Within rev-vdW-DF2, the band of the Hf-N stretch of N bonded to two C and Hf (mixed with the rock of CH3 bonded to N; symmetric N-C stretch of CH3 bonded to N; the higher in wavenumber of 2 such; one mode per cell) at the reacting site before the step O-H* + O-Hf(C5H5)(NMe2)2* → (O)2Hf(C5H5)(NMe2)* + HNMe2 (earlier: HfCp(NMe2)3 binds at O-H and loses NMe2 as HNMe2) on OH-terminated amorphous SiO2 (4.1 OH nm⁻²) (A_cell = 1.5 nm²) (remark: one small patch, and a learned potential made the glass) is found to have a mean internuclear distance r of the bonds taking part in the stretch of 2.015 Å.
Within HSE, Li on Al's site next to S on N's site in wurtzite AlN [P63mc] (charge +1, spin 1, about Cs symmetry, nucleus: Al with 4 N at 1.87 to 1.89 Å, 1.89 Å from the atom with the most spin, mean of 4 alike) (remark: the isotropic part lacks core polarization) is found to have a smallest-magnitude principal component of A(²⁷Al) of -13.1 MHz, an intermediate-magnitude principal value of the ²⁷Al hyperfine tensor of -14.3 MHz and a ²⁷Al principal hyperfine constant Aii (largest in magnitude) of -14.5 MHz.
Substitutional W on the Ga site in GaP (charge -1, atom: Ga with 4 P at 2.36 to 2.37 Å, 3.9 Å from the defect) was studied in HSE06 ΔSCF on r2SCAN geometries (remark: such values missed their lab check, which had only other elements; one k-point can split like atoms by about 0.3 eV), where its Ga 2p XPS chemical shift relative to the defect-free host equals -0.48 eV.
Within DD-r2SCAN, Mg on Hf's site next to interstitial H in monoclinic HfO2 [P21/c] (net spin 1 μB at charge -2 and 0 μB at charge -3, in a metastable form at charge -2) (remark: one charge is never the lowest (negative U); the pair isn't bound at some charges; such values missed their lab check) is found to have an E_abs for electron photoemission to the conduction band from q = -3 (vertical) of 4.77 eV.
Within HSE06 on r2SCAN geometries, an O atom (bonded to 3 In and 1 Zn; 3.49 Å from the defect) at interstitial H (charge -1; as a hydroxyl; nearest metals Zn at 2.4 Å, Zn at 2.4 Å, Ga at 2.8 Å, In at 2.9 Å and Ga at 3.0 Å) in amorphous In-Ga-Zn-O (In:Ga:Zn = 2:1:1) (remark: such values missed their lab check; a learned potential made the glass; it may ionize in a larger cell; metals trap two of the electrons, and in HSE06 such forms are almost never as stable as charge +1) is found to have a ¹⁷O quadrupole coupling constant (C_Q) of -0.91 MHz.
An O atom (bonded to 3 Ga; 2.74 Å from the defect) at an O vacancy holding one H (charge -1; as H on metal; the missing O was bonded to 3 Ga; nearest metals Ga at 1.6 Å, Ga at 2.1 Å, Ga at 2.9 Å, In at 3.1 Å and In at 3.4 Å) in amorphous In-Ga oxide (In:Ga = 1:2) was studied in r²SCAN (remark: not checked against measurements; a learned potential made the glass; metals trap two of the electrons, and in HSE06 such forms are almost never as stable as charge +1; includes a lasting rearrangement of the glass; without the cell's charged background, about 0.2 eV higher per unit of positive charge; with the core hole its sign may differ), where its O 1s binding energy shift in the initial-state approximation, relative to the O mean in the pristine film equals 0.43 eV and its initial-state ΔBE(O 1s) vs. the same atom without the defect equals 0.23 eV.
A Si atom (in H8NSi3; bonded to 2 H and N, and to N of the surface) of the adsorbed product of the step N-H* + SiH3(NSi2H6) → N-SiH2(NSi2H6)* + H2 on β-Si3N4 (0001) facet functionalized with NH2 at 6.0/nm² and NH at 6.0/nm² (coverage = 0.67/nm2) was studied in r2SCAN ΔSCF on r2SCAN+rVV10 geometries (remark: not checked against measurements; the product may have lower forms), where its Si 2p3/2 core-level shift (CLS) referenced to Si coordinated by 3 H and N in gas-phase SiH3(NSi2H6) equals -1.78 eV, its silicon 2p3/2 initial-state core-level shift relative to Si bonded to 3 H and N in gaseous SiH3(NSi2H6) equals -0.60 eV and its ΔBE_final(Si 2p3/2) vs. gas-phase SiH3(NSi2H6), Si with 3 H and N neighbours equals -1.18 eV.
a shorted capacitor of (0001)-oriented wurtzite-type GaN with (001)-oriented, VO2-terminated SrVO3 electrodes (t = 8 cation planes, SrVO3 (Pm-3m perovskite) strained to film, abrupt, single-domain) was studied in PBEsol on r2SCAN+rVV10 geometries (remark: not checked against measurements; an electrode reconstructed; sensitive to spin; a band edge is near the Fermi level in r2SCAN+rVV10, so carriers may spill into the film), where its internal electric field along the film normal (positive along the polarization) equals -8.1 MV/cm.
Hg on In's site in bixbyite In2O3 [Ia-3] (charge 0, spin 1/2, on the In site with 6 O at a mean 2.19 Å, about C2 symmetry, nucleus: In with 6 O at 2.16 to 2.19 Å, 2.19 Å from the atom with the most spin, mean of 2 alike) was studied in DD-PBE0 on HSE06 geometries (remark: the isotropic part lacks core polarization), where its isotropic hyperfine coupling constant a_iso for ¹¹⁵In equals -41.3 MHz and its axial hyperfine parameter b for indium-115 (with A∥ = a + 2b) equals 1.49 MHz.
a silicon vacancy near the interface between SiO2 and Si0.5Ge0.5(001) strained to the Si lattice (Si0.5Ge0.5 side of interface 1, d = 4.9 Å, NN = 2 Ge + 2 Si) was studied in HSE (remark: one site in one model; one charge is only metastable; a nearby site is lower; a lower state of another sort isn't counted; a broken-symmetry spin state; this method missed its lab check), where its vertical charge transition level above the Si0.5Ge0.5 VBM (charge +1 → 0) equals -0.09 eV, its structural relaxation energy after vertical charging, q = +1 to q = 0 equals 0.27 eV and its 1D configuration coordinate offset ΔQ, charge states +1/0 equals 3.7 amu^½ Å.
An O atom (neighbours Zn at 1.87 Å (which has 4 O), Zn at 1.93 Å (4 O), Zn at 1.93 Å (4 O), In at 2.29 Å (4 O); 2.53 Å from the defect) at an O vacancy with one H 2.8 Å away (charge -1; as H on metal; the missing O was bonded to 1 In, 1 Ga and 2 Zn; the metals nearest to the vacant site are Ga at 1.5 Å, In at 1.8 Å, Zn at 2.7 Å, Zn at 2.9 Å and Zn at 3.0 Å) in amorphous In-Ga-Zn-O (In:Ga:Zn = 3:1:2) was studied in LAK ΔSCF on r2SCAN geometries (remark: not checked against measurements; a learned potential made the glass; it may ionize in a larger cell; metals trap two of the electrons, and in HSE06 such forms are almost never as stable as charge +1; without the cell's charged background, about 0.2 eV higher per unit of positive charge), where its ΔBE(O 1s) relative to the O mean in the defect-free film equals -0.47 eV.
Within binary-encounter-Bethe (BEB) theory on G0W0 levels//ωB97X-D3(BJ), gaseous CF3CF2CH3 (name: 1,1,1,2,2-pentafluoropropane) (remark: not checked against measurements) is found to have a total EI cross section (200 eV) of 10.3 Å², a total EI cross section (500 eV) of 6.80 Å² and a total EI cross section (1000 eV) of 4.32 Å².
Within LAK + defect scattering theory, the vacancy–N complex (V_Nb–N_i) in Nb [Im-3m, #229] is found to have a residual resistivity increase per at.% of defects, dilute limit of 9.20 μΩ cm per at.%.
Within r2SCAN+rVV10//rev-vdW-DF2, CH3OH* → CH3O* + H* on Cp-precovered Ir(211) (1.6 Cp/nm²) (lateral cell area: 1.82 nm²) (remark: the same calculation in rev-vdW-DF2 missed its lab check on clean surfaces' barriers; any barrier to entering the layer is left out) is found to have an energy of the activated complex relative to the reactant in the gas phase of -0.40 eV.
lanthanum interstitial in amorphous ZrSiO4 (Fermi level at the middle of the band gap) was studied in PBEsol on r2SCAN geometries (remark: not checked against measurements; a learned potential made the glass), where its most stable charge state equals 3 e.
Se on Si's site in zinc-blende SiGe [F-43m] (an ordered alloy, charge +1, spin 1/2, about Td symmetry, nucleus: Ge with 4 Si at 2.40 Å, 6.6 Å from the atom with the most spin, mean of 12 alike) was studied in HSE (remark: the isotropic part lacks core polarization), where its a_iso(⁷³Ge) equals -2.42 MHz and its ⁷³Ge axial hyperfine parameter b (defined by A∥ = a + 2b) equals 0.00 MHz.